Computed values

| Compound | Symmetry | System | Method | Remark | Result |
|---|---|---|---|---|---|
| Si(100)-(2×1) slab fully Cl-capped at the dimers, one Cl per dimer atom | - | etch step (*Si)2(*SiCl)GeCl → the surface without it + GeCl2(g) (GeCl2 leaving, with its neighbour's Cl; Ge in place of the reacting Si atom), 1.18 nm² cell | r2SCAN+rVV10 | this method missed its lab check on barriers; a spin crossing wasn't calculated; for the first to leave a perfect terrace; the products lie above the transition state; the saddle covers only part of the step | activation barrier 3.55 eV |
| rock-salt phase of GaN containing 4.17 at.% Be (cation basis) and 4.17 at.% O (anion basis) | - | stress-free, one quasi-random Ga46Be2N46O2 cell | DFT (LDA) | the same calculation in HSE06 missed its lab check | calculated bandgap energy (counting any defect levels) 0.7 eV |
| HCHO adsorbed on CoAl(110) exposing both Al and Co atoms | - | - | optB88-vdW//rev-vdW-DF2 | the same calculation in rev-vdW-DF2 missed its lab check on binding energies | ΔG_ads (harmonic approximation, 200 °C, 10 Pa) -0.34 eV; ΔG_ads (harmonic approximation, 300 °C, 10 Pa) -0.07 eV; ΔG_ads (harmonic approximation, 400 °C, 10 Pa) 0.20 eV |
| amorphous In-Ga-O with In:Ga = 1:5 | - | O atom (bonded to 2 Ga; to 3 Ga without the defect; 2.75 Å from the defect) at an O vacancy (charge 0; the missing O was bonded to 2 In and 2 Ga; nearest metals In at 2.0 Å, In at 2.0 Å, Ga at 2.1 Å, Ga at 2.5 Å and Ga at 3.1 Å) | DFT-r2SCAN | not checked against measurements; a learned potential made the glass; with the core hole its sign may differ | O 1s binding energy shift without final-state effects, relative to the O average in the defect-free film -0.44 eV; ΔE_B(O 1s, initial state) with respect to the same site in the defect-free cell 0.06 eV |
| amorphous In-Ga-Zn oxide (In:Ga:Zn = 4:1:1) | - | O atom (bonded to 2 In and 1 Ga; 2.68 Å from the defect) at interstitial H (charge -1; as H on metal; nearest metals In at 1.9 Å, In at 2.0 Å, Ga at 2.8 Å, In at 3.0 Å and In at 3.1 Å) | HSE06 on r2SCAN geometries | such values missed their lab check; a learned potential made the glass; usually not the lowest form at this charge | oxygen-17 quadrupolar coupling C_Q 5.30 MHz |
| gas-phase dissociative electron attachment e⁻ + AlHMe → AlMe + H⁻ | - | - | r2SCAN-D4//ωB97X-D3(BJ) | not checked against measurements | 0 K thermochemical limit for the reaction 1.52 eV |
| neon–nickel neutral-atom pair in isolation | - | lowest electronic state found, head-on collision, by centre-of-mass energy | scalar-relativistic CCSD(T) | not checked against measurements; less sure, as one determinant describes the pair poorly | minimum interatomic separation R_min in a collision at 1 eV 1.841 angstrom |
| zinc-blende InAs | F-43m | H at an interstitial site, charge +1, no free-carrier scattering, 1e20 defects/cm³ | HSE06 (partly with r2SCAN force constants) + T-matrix and Boltzmann transport | the same calculation in r2SCAN missed its lab check on dopants that give free carriers; the defect's scattering is probably a little low; rough, as an atom is too loosely held to be harmonic | κ_lat(200 K) 18.7 W/mK; κ_lat(400 K) 10.7 W/mK; κ_lat(600 K) 7.50 W/mK |
| gas-phase ion-pair formation e⁻ + BCl2(NHtBu) → BCl(NHtBu)⁺ + Cl⁻ + e⁻ | - | - | B2GP-PLYP-D3(BJ)//ωB97X-D3(BJ) | not checked against measurements | 0 K thermochemical limit for the reaction 7.74 eV |
| hydroxylated α-cristobalite SiO2(101) (single silanols, 4.9 OH/nm²) | - | reaction O-Zr(C5H5)(NMe2)2* + H → O-Zr(C5H5)(NMe2)(NMeCH2)* + H2 (hydrogen abstraction by a radical; following O-H* + ZrCp(NMe2)3 → O-Zr(C5H5)(NMe2)2* + HNMe2; the grafted Zr is bonded to one O of the surface), 1.63 nm² cell | rev-vdW-DF2//r2SCAN+rVV10 | not checked against measurements | barrier height ΔE‡ referenced to the adsorbed reactant state -0.03 eV; E(TS) − E(separated reactants) -0.14 eV; E_a,rev (from adsorbed products) 0.76 eV; overall activation energy (maximum energy increase from any state to any later state, including desorption) 0.05 eV |
| Pca21 La:HfO2 (6.25% La on the cation sublattice, 1.56% compensating V_O on the O sublattice, dopants filling adjacent (001) cation planes in sequence) | - | stress-free, Hf30La2O63 cell, lowest unconstrained path found for polarization reversal in 32 formula units | HSE06 on r2SCAN+rVV10 geometries | - | calculated bandgap energy (at the transition state) 5.0 eV |
| Al(C2H5)3 on Al/Ni-terminated NiAl(110) with 12.8 preadsorbed Al atoms/nm² | - | 0.94 nm² cell | rev-vdW-DF2 | an adsorbed state may be short-lived | shortest adsorbate-surface Al-Al bond length 2.73 angstrom; nearest-neighbour C_ads–Al_surf distance 2.08 angstrom; max. Al-C bond length (adsorbate) 2.43 angstrom; intra-adsorbate C–C bond length 1.54 angstrom |
| ZnInGaO4 | R3m | Be on Zn's site | DFT-r2SCAN | this charge state isn't settled | r_min(Be–O), charge state q = +1 1.71 angstrom; off-center displacement of Be (charge state +1) 0.14 angstrom |
| dissociation of Si(CH3)(OC(CH3)(CHC(CH3)(O)))* into SiOC(CH3)(CHC(CH3)(O))* and CH3* on the Ni(111) surface | - | - | optB88-vdW//rev-vdW-DF2 | not checked against measurements | energy of reaction with all species adsorbed separately 0.72 eV |
| AlTi | P4/mmm | F_i diffusion, in the fastest direction, along [001] | r2SCAN+rVV10 + harmonic transition-state theory on rescaled r2SCAN geometries and vibrations | not checked against measurements; run without spin, though r2SCAN would give the crystal moments | log₁₀[D(100 °C)/(m² s⁻¹)] -15.6; log₁₀[D(400 °C)/(m² s⁻¹)] -11.3; log₁₀[D(800 °C)/(m² s⁻¹)] -9.3; activation energy for diffusion from the Arrhenius slope at 400 °C 0.71 eV; log10 of the diffusion pre-exponential factor D_0 (m²/s) at 400 °C -6.0 |
| free-standing (111) slab of polar orthorhombic (Pca21) ZrO2 with 4 cation layers | - | polar axis c, 1×2 cell, with 1 × (O²⁻ added on the positive face and O²⁻ taken off on the negative face) per 92 Å² cell | r2SCAN+rVV10 | not checked against measurements | cation Bader charge averaged over cation layer 1 (layer 1 at the positive polar face) 2.64 e; cation Bader charge averaged over cation layer 2 (layer 1 at the positive polar face) 2.67 e; cation Bader charge averaged over cation layer 3 (layer 1 at the positive polar face) 2.68 e; cation Bader charge averaged over cation layer 4 (layer 1 at the positive polar face) 2.64 e |
| gas-phase dissociation AlMe(NCO) → AlMe + NCO | - | - | CCSD(T)//ωB97X-D3(BJ) | not checked against measurements | dissociation energy at 0 K 3.73 eV |
| organosilicate glass (SiCOH) with one methyl group to each Si (modelled as Si22C22O33H66) | - | reaction Si-CH3 + NH3 → Si-NH2 + CH4 of one molecule with one Si-CH3 bond, at one 1.84 Å bond picked for a low transition state, with the attacked Si bonded to 3 O and 1 C, and the leaving C to 3 H and 1 Si at angles of 110°, 111° and 113° to the bond | r2SCAN+rVV10 | this method missed its lab check on reaction energies; the glass is a bond-switching model | E_products − E_reactants (free molecule and empty glass as reactants, byproduct removed to the gas phase) -0.73 eV |
| clean molybdenum (110) surface | - | reaction [C6H17N2Si]* + Ru(EtCp)2 → EtCp* + [C6H17N2Si]Ru(EtCp)* (Ru(EtCp)2 = bis(ethylcyclopentadienyl)ruthenium) at a full inhibitor layer of bis(dimethylamino)dimethylsilane (bound by SiMe2(NMe2)2 → SiC6H17N2* + ½ H2; 2.0 per nm²), 1.54 nm² cell, gas at 10 Pa | transition-state theory on optB88-vdW//r2SCAN+rVV10 | not checked against measurements; from a constrained structure, not a true saddle; the final products' energy is unknown; with estimated vibrations | log10(net TOF / s⁻¹) at 150 °C, without competing reactions -51.1; log10(net TOF / s⁻¹) at 250 °C, without competing reactions -41.7; log10(net TOF / s⁻¹) at 350 °C, without competing reactions -35.2 |
| wurtzite ZnO | P6_3mc | Cr at an interstitial site | DFT-r2SCAN | a lower state may be missing | no. of unpaired e⁻ (charge +3) 3; Cr site-projected magnetic moment inside the PAW augmentation sphere, defect charge +3 2.60 μ_B |
| process HF + GeH(GeH3)2(SiH3) → GeHF(GeH3)(SiH3) + GeH4 in the aqueous phase | - | undissociated molecules at 1 mol/L in pure water, no explicit solvent | r2SCAN-D4/SMD//B3LYP-D4 | checked against only a few measurements; the continuum hydrates HF too weakly | reaction free energy at 25 °C -12.9 kJ/mol |
| (10-14)[1-210] symmetric tilt GB in hcp Ru | - | - | DFT-r2SCAN | - | shortest Ru-Ru contact 2.36 angstrom |
| gaseous (tert-butylimido)tris(ethylmethylamido)tantalum (Ta(NtBu)(NEtMe)3) | - | C atom (bonded to 3 H and C; C-C 1.53 Å; one of 3 alike), isolated molecule | r2SCAN ΔSCF on r2SCAN+rVV10 geometries | its lab check passed, but lacked some of these elements | C 1s CEBE (vs. vacuum, calibrated to one measured line) 289.69 eV; C 1s XPS peak shift in binding energy, referenced to C with 4 bonded H neighbours in CH4 vapour -1.15 eV; initial-state component of the C 1s binding energy shift with respect to C coordinated by 4 H atoms in gaseous CH4 -0.06 eV; C 1s final-state shift (screening part only) vs. C bonded to 4 H in CH4(g) -1.09 eV |
| manganese–zirconium neutral-atom pair in isolation | - | lowest electronic state found, spin-unrestricted | scalar-relativistic LDA | unlike r2SCAN's | net number of unpaired spins at a separation of 0.3 Å 1 |
| sulfur–thallium neutral-atom pair in isolation | - | lowest electronic state found, spin-unrestricted | scalar-relativistic r2SCAN | - | net number of unpaired spins at a separation of 2.2 Å 1 |
| beta-Ga2O3 | C2/m | F on O's site next to Li on Ga's site, in its lowest form at each charge | DFT-HSE06 | the supercell may bias an open shell's anisotropy; not checked against measurements | minimum principal component of the elastic dipole tensor, charge state +1, Fermi level at the valence band maximum (positive for expansion) -1.6 eV; second-largest principal value of the elastic dipole tensor P_ij at q = +1 with the Fermi level at the valence band edge (positive sign for expansion) 3.4 eV; highest principal component of the elastic dipole tensor, P_max (charge state +1, Fermi level at the valence band maximum, positive for expansion of the host) 7.0 eV |
| a shorted capacitor of polar (Pca21) Hf0.5Zr0.5O2 (111) between Ru(0001) electrodes | - | 6 cation planes thick, ordered alloy, hcp Ru strained to fit the film, abrupt single-domain model, polarization counted from cubic fluorite, with 1/2 H added for each outermost cation at its top interface, polarized toward the top interface | TASK on r2SCAN+rVV10 geometries | not checked against measurements | through-thickness electric field in the film (positive along P, negative against it) 0.7 MV/cm |
| gas-phase ion-pair formation e⁻ + RhMeF → RhMe⁺ + F⁻ + e⁻ | - | - | CCSD(T)//ωB97X-D3(BJ) | not checked against measurements; spin-contaminated | 0 K thermochemical limit for the reaction 8.36 eV |
| aqueous equilibrium [MoO3(OH)]⁻ + C2H5NO2 ⇌ [MoO3(C2H4NO2)(H2O)]⁻ | - | ligand, in any protonation state: glycinate | LC-ωPBE-D3(BJ)/SMD//B3LYP-D4 with no outer waters | not checked against measurements, and ωB97M-V/SMD's mean absolute error on binding constants is 8.1 log units | log K at 25 °C -1.8 |
| gaseous Al(C5Me5)Me | - | name: methyl(pentamethylcyclopentadienyl)aluminium | binary-encounter-Bethe (BEB) theory on Hartree-Fock orbitals with an ωB97M-V threshold | not checked against measurements | peak value of the total electron ionisation cross-section Q_ion 30.3 Å²; electron energy at the peak of the ionisation cross section 70 eV |
| a free-standing (110) film of 8 cation layers cut from monoclinic (P21/c) Hf0.5Zr0.5O2 | - | Hf and Zr in alternate planes, with 1 H2O taken up on each face per 38 Å² cell | one-shot HSE06 on r2SCAN+rVV10 orbitals and geometries | not checked against measurements; sensitive to the arrangement of H; the k-mesh can miss a band edge | ionisation energy on the higher-vacuum-level side 7.58 eV; ionisation potential referenced to the lower of the two faces' vacuum levels 7.49 eV; E_EA on the high-vacuum-level side of the film 2.05 eV; χ (surface with lower E_vac) 1.96 eV; calculated bandgap energy (counting any surface states) 5.5 eV |
| nitrogen interstitial at the coincident-site interface joining Al3Sc(111) to the Ta-terminated WC-type TaN(0001) face | - | one solute atom per 0.87 nm², matched at 1:4 surface cells, rotated by 0°, TaN strained by -1.6% and -1.6% | RPBE | the same calculation in r2SCAN missed its lab check; an idealized interface, with no sites tried inside the TaN; the conductor would break within itself first | solute-induced change in the work of separation per solute atom in the Rice-Wang model, solute on the Al3Sc side after fracture (negative = embrittling) -0.39 eV |